Simulation summary

compound  symmetry  system  functional  remark  ΔE_sub [eV]
ScSbSe2Te  P1, #1  bromine substitutional on tellurium (next to 2 Sb and 1 Sc), site fraction 1/6  LDA  doubtful: it includes the strain energy of another functional's geometry  -0.3
C15 NbCo2  Fd-3m, #227  gallium substitutional on cobalt, site fraction 1/16  rMS-RPBEl  -  -0.8
Hf2Mn3Ga  P63/mmc  Al substituting for Ga, 1 in 6  PBEsol  -  0.1
CuBi  -  indium substitutional on bismuth (11-fold site) in a sheet, site fraction 1/16  r2SCAN+SOC  doubtful: it includes the strain energy of another functional's geometry  0.1
Al8C3N4  R-3m  Cl substituting for N (site 2 of 2), 1 in 12  r²SCAN  doubtful  5.5
Hf3Rh2In3  P31m, #157  gallium substitutional on indium, site fraction 1/18  PET-MAD-S 1.6 (machine-learned potential)  -  -0.1
A15 Cr3Si  -  iron substitutional on silicon, site fraction 1/8  PET-OMat-S (machine-learned potential)  -  1.5
In3GaPAs3  P1  Sb substituting for As (next to 4 In), 1 in 12  WC  doubtful: it includes the strain energy of another functional's geometry  0.5